DFT results

Al4P3As (space group R-3m) | HSE06 hybrid DFT | density of states N(E) averaged over approximately E<sub>F</sub> ± 0.2 eV 0.193 states/eV per atom
Ba<sub>2</sub>ZnSbO<sub>6</sub> (space group No. 225) | r2SCAN meta-GGA | density of states N(E) averaged over approximately E<sub>F</sub> ± 0.2 eV 0.970 states/eV per atom
HfZr2 (space group P-6m2) | AM05 | density of states N(E) averaged over approximately E<sub>F</sub> ± 0.2 eV 1.031 states/eV per atom | mean Fermi velocity ⟨v<sub>F</sub>⟩ 3.193 10⁵ m/s | directionally averaged bare plasma frequency 4.160 eV | ħω_p,ab 4.261 eV | ω<sub>p</sub> ∥ c 3.952 eV | directionally averaged resistivity–mean free path product 12.18 10⁻¹⁶ Ω m²
Sb<sub>3</sub>Se<sub>2</sub> (space group No. 166), on the lattice of Sb3Te2 | WC (remark: doubtful: it relaxed to a cell whose proportions differ from the given one's by over 8%) | density of states N(E) averaged over approximately E<sub>F</sub> ± 0.2 eV 0.668 states/eV per atom
fluorite-type PtIn<sub>2</sub>, +1.5% uniaxial strain along [110] | SCAN+rVV10 | density of states N(E) averaged over approximately E<sub>F</sub> ± 0.2 eV 0.358 states/eV per atom | mean Fermi velocity ⟨v<sub>F</sub>⟩ 11.78 10⁵ m/s | E<sub>strained</sub> − E<sub>unstrained</sub> 1.572 meV per atom | uniaxial normal stress (compression negative) 2.095 GPa
Mo<sub>4</sub>GeC<sub>2</sub>Sb (space group No. 187), on the lattice of Nb4GeC2Sb | LAK | density of states N(E) averaged over approximately E<sub>F</sub> ± 0.2 eV 0.578 states/eV per atom
NbGe (space group No. 194), on the lattice of HfGe | r2SCAN meta-GGA | density of states N(E) averaged over approximately E<sub>F</sub> ± 0.2 eV 0.995 states/eV per atom | mean Fermi velocity ⟨v<sub>F</sub>⟩ 4.216 10⁵ m/s | directionally averaged bare plasma frequency 5.415 eV | ħω_p,ab 4.926 eV | ω<sub>p</sub> ∥ c 6.280 eV | directionally averaged resistivity–mean free path product 8.165 10⁻¹⁶ Ω m²
MgRh<sub>2</sub>In (space group No. 123) | r2SCAN+SOC | density of states N(E) averaged over approximately E<sub>F</sub> ± 0.2 eV 0.335 states/eV per atom | mean Fermi velocity ⟨v<sub>F</sub>⟩ 6.654 10⁵ m/s
Ba2Sb (space group Fm-3m) | DFT-LDA | density of states N(E) averaged over approximately E<sub>F</sub> ± 0.2 eV 1.373 states/eV per atom | mean Fermi velocity ⟨v<sub>F</sub>⟩ 3.322 10⁵ m/s | directionally averaged bare plasma frequency 3.302 eV | directionally averaged resistivity–mean free path product 18.50 10⁻¹⁶ Ω m²
Sr<sub>3</sub>Ga<sub>2</sub>SnSi (space group No. 44), +2.25% shear strain between [001] and [100] | r2SCAN meta-GGA | density of states N(E) averaged over approximately E<sub>F</sub> ± 0.2 eV 0.277 states/eV per atom | E<sub>strained</sub> − E<sub>unstrained</sub> 1.425 meV per atom | shearing stress 0.696 GPa
NbNiGe (space group No. 139) | vdW-DF-cx | density of states N(E) averaged over approximately E<sub>F</sub> ± 0.2 eV 0.694 states/eV per atom
VS<sub>2</sub> (space group No. 166) | rVV10 | density of states N(E) averaged over approximately E<sub>F</sub> ± 0.2 eV 0.561 states/eV per atom | mean Fermi velocity ⟨v<sub>F</sub>⟩ 3.161 10⁵ m/s | spin polarization near E<sub>F</sub> 3.10 % | maximum local spin moment 0.537 μ_B